First-principles data

r²SCAN+rVV10 gives the band of the bend of OH bonded to Si (mixed with the Si-O stretch of OH bonded to Si; the 3rd highest in wavenumber of 4 such; one mode per cell) at the reacting site after the step O-H* + Si(nPr)(OMe)3 → O-Si(nPr)(OMe)2* + MeOH on alpha-cristobalite SiO2 (101) surface carrying 4.9 × 10¹⁴ single silanols/cm² (1.6 nm² cell) (remark: such values missed their lab check in r2SCAN+rVV10; the product may have lower forms) a harmonic frequency of 933 1/cm.